## TaWMo2Se8 (Pmm2), neutral Mo vacancy (site 2 of 2), 24-atom cell, from the pure elements
rSCAN results
remark: doubtful: it includes the strain energy of another functional's geometry
formation enthalpy: 5.54 eV

## ordered Cd0.5Hg0.5S (P3m1, No. 156)
RPBE results
remark: doubtful: it includes the strain energy of another functional's geometry
E_f: -0.28 eV per atom

## KRb3Cs2Br6 (Cmmm, No. 65)
PBE results
conduction-band effective mass: 0.33 m_0

## PtS2 (P-3m1), sheet, 2 layers
HSE03 results
calculated Eg (direct): 1.766 eV

## FeB-type TiSi(001) (Pnma, No. 62), 7.4 Å film
PBEsol results
surface energy per unit area: 2.69 J/m^2

## LuLaF6 (P2/m, No. 10), Hf-for-La substitution, 1 in 4
r2SCAN results
remark: doubtful
largest local spin magnetic moment μ_spin: 0.355 μ_B

## α-MoO3, 2D sheet, 2 layers
LDA results
conduction-band effective mass: 0.48 m_0

## ordered Sn0.5Si0.5O2 (P-42_1m, No. 113)
LDA results
calculated Eg (direct): 1.465 eV